CrO(PO4) (Pnma); PBEsol; magnetisation μ0M in PBEsol: 0.00 T